DFT results

formula & space group & system & theory & remark & result \\
\hline
C3Hf4N4Zr3 & No. 107 & - & DFT (PBE) & - & density of states N(E) averaged over approximately E_F ± 0.4 eV 0.237 states/eV per atom \\
Co3Si8V & No. 65 & - & DFT (LDA) & - & density of states N(E) averaged over approximately E_F ± 0.4 eV 0.500 states/eV per atom \\
C3Ge3Si8Sn2 & No. 156 & +1% axial strain in the [0001] direction & DFT (r2SCAN) & - & density of states N(E) averaged over approximately E_F ± 0.4 eV 0.174 states/eV per atom; strain energy 1.269 meV atom⁻¹; stress along the uniaxial loading direction (positive for tension) 2.107 GPa \\
AlC2Mo3 & No. 194 & biaxial ε_∥ = +1.2%, (0001) plane & DFT (r2SCAN) & - & density of states N(E) averaged over approximately E_F ± 0.4 eV 0.707 states/eV per atom; strain energy 4.199 meV atom⁻¹; average of the two in-plane principal stresses (tension taken as positive) 4.508 GPa \\
Mn3PtZn4 & Cmmm & no spin & DFT (PBE) & - & density of states N(E) averaged over approximately E_F ± 0.4 eV 1.126 states/eV per atom \\
Ti8CN3 & P2/m & +3% uniaxial strain along [010] & DFT (r2SCAN) & - & density of states N(E) averaged over approximately E_F ± 0.4 eV 0.520 states/eV per atom; strain energy 12.83 meV atom⁻¹; stress along the uniaxial loading direction (positive for tension) 10.84 GPa \\
Nb3S8Ta & No. 156 & cell parameters taken from TaNb3Se8 & PBE+D3(BJ) & doubtful & density of states N(E) averaged over approximately E_F ± 0.4 eV 0.706 states/eV per atom \\
Ge4HfNb3 & No. 59 & cell parameters taken from HfNb3Si4 & DFT (PBEsol) & - & density of states N(E) averaged over approximately E_F ± 0.4 eV 0.473 states/eV per atom \\
O4Pd2Si & No. 227 & - & WC & - & density of states N(E) averaged over approximately E_F ± 0.4 eV 1.037 states/eV per atom \\
Ni3PdRu4Si4 & No. 6 & - & DFT (PBEsol) & - & density of states N(E) averaged over approximately E_F ± 0.4 eV 0.716 states/eV per atom \\
Nb5P6 & P63/mcm & - & DFT (PBEsol) & - & density of states N(E) averaged over approximately E_F ± 0.4 eV 0.452 states/eV per atom \\
AlB12C2 & No. 166 & - & DFT (LDA) & - & density of states N(E) averaged over approximately E_F ± 0.4 eV 0.135 states/eV per atom \\
Mo2SeTa2Te7 & No. 6 & biaxial ε_∥ = +0.75%, (001) plane & rVV10 & - & density of states N(E) averaged over approximately E_F ± 0.4 eV 0.488 states/eV per atom; strain energy 1.097 meV atom⁻¹; average of the two in-plane principal stresses (tension taken as positive) 0.959 GPa \\
NbSe5Ta & No. 25 & - & DFT (PBE) & - & density of states N(E) averaged over approximately E_F ± 0.4 eV 0.468 states/eV per atom \\
Co2Pt3Si10 & No. 139 & biaxial ε_∥ = -2.4%, (001) plane & DFT (r2SCAN) & - & density of states N(E) averaged over approximately E_F ± 0.4 eV 0.167 states/eV per atom; strain energy 9.290 meV atom⁻¹; average of the two in-plane principal stresses (tension taken as positive) -4.252 GPa \\
N8Sc7Y & No. 65 & - & DFT (LDA) & - & density of states N(E) averaged over approximately E_F ± 0.4 eV 0.045 states/eV per atom \\
NbO8Ru3 & No. 65 & P = 4 GPa & DFT (PBE) & - & density of states N(E) averaged over approximately E_F ± 0.4 eV 0.523 states/eV per atom \\
antimony & No. 194 & - & PBE+D3(BJ) & - & density of states N(E) averaged over approximately E_F ± 0.4 eV 0.651 states/eV per atom; energy per atom referenced to the Pm-3m structure 200.7 meV atom⁻¹ \\
Ni8PtRu3 & No. 12 & cell parameters taken from Fe3PtNi8 & DFT (PBE) & - & density of states N(E) averaged over approximately E_F ± 0.4 eV 1.638 states/eV per atom \\
N6NiSc5 & No. 164 & - & DFT (LDA) & doubtful & density of states N(E) averaged over approximately E_F ± 0.4 eV 0.284 states/eV per atom; spin polarisation near the Fermi level 57.50 % \\
CaIr6Si4Zr & No. 191 & - & DFT (PBE) & - & density of states N(E) averaged over approximately E_F ± 0.4 eV 0.356 states/eV per atom \\
Ti3Ta3Al2C4 & P-3m1 & +1.6% biaxial strain in the (11-20) plane & DFT (PBE) & - & density of states N(E) averaged over approximately E_F ± 0.4 eV 0.301 states/eV per atom; strain energy 7.674 meV atom⁻¹; average of the two in-plane principal stresses (tension taken as positive) 6.192 GPa \\
Mo2Se8TaW & No. 156 & biaxial ε_∥ = +1%, (0001) plane & optB88-vdW & - & density of states N(E) averaged over approximately E_F ± 0.4 eV 0.195 states/eV per atom \\
Na2LiNi3O6 & P-1 & -4.5% biaxial strain in the (010) plane & DFT (r2SCAN) & - & density of states N(E) averaged over approximately E_F ± 0.4 eV 0.203 states/eV per atom; spin polarisation near the Fermi level 99.90 %; maximum atom-resolved spin moment 0.864 μB \\
Co2NiP2Rh & No. 189 & - & DFT (r2SCAN) & doubtful & density of states N(E) averaged over approximately E_F ± 0.4 eV 0.600 states/eV per atom; spin polarisation near the Fermi level -60.55 % \\
MoN2W & No. 164 & +3% (11-20) biaxial strain, out-of-plane dimension fixed & DFT (r2SCAN) & - & density of states N(E) averaged over approximately E_F ± 0.4 eV 0.493 states/eV per atom; strain energy 48.61 meV atom⁻¹; average of the two in-plane principal stresses (tension taken as positive) 24.41 GPa \\
Te2MoO9 & P4/mmm & on the lattice of W2MoO9 & PBEsol+U & - & density of states N(E) averaged over approximately E_F ± 0.4 eV 0.182 states/eV per atom \\
Sn3Zr5 & No. 193 & - & PW91 & - & density of states N(E) averaged over approximately E_F ± 0.4 eV 0.670 states/eV per atom \\
Hf2Mo3N6W & No. 156 & +1.6% axial strain in the [0001] direction & r²SCAN+rVV10 & - & density of states N(E) averaged over approximately E_F ± 0.4 eV 0.386 states/eV per atom \\
C4Cr3NbTa4 & No. 6 & - & DFT (PBEsol) & - & density of states N(E) averaged over approximately E_F ± 0.4 eV 0.547 states/eV per atom \\
gamma′-Fe4C & Pm-3m & spins ferromagnetic & WC & - & density of states N(E) averaged over approximately E_F ± 0.4 eV 0.970 states/eV per atom; spin polarisation near the Fermi level -50.27 %; maximum atom-resolved spin moment 2.800 μB \\
Si2CGe & P3m1 & -0.5% biaxial strain in the (0001) plane & DFT (LDA) & - & density of states N(E) averaged over approximately E_F ± 0.4 eV 0.238 states/eV per atom \\